A Cd dopant on a Si site in 4H-SiC (4H polytype, Si(h) site, q = -2, no phonon-carrier scattering, defect concentration 1×10²⁰ cm⁻³, directionally averaged) was studied in PBEsol (partly with r2SCAN force constants) + T-matrix and Boltzmann transport (remark: the same calculation in r2SCAN missed its lab check on dopants that give free carriers; the defect's scattering is probably a little low; from a small supercell, whose images affect the defect strongly), where its phonon thermal conductivity at 300 K with defect-induced force-constant changes but no mass difference equals 275 W m-1 K-1.